According to r²SCAN+rVV10, Ga2TeSe2 (I41md) has an electron density of states mass of 0.98 m_e, an effective density of conduction states at 300 K of 2.4e+19 per cm³, a distance to the next conduction band of 0.87 eV, a hole mass of 1.4 m_e, a hole density of states mass of 2.0 m_e and an effective density of valence states at 300 K of 7.3e+19 per cm³.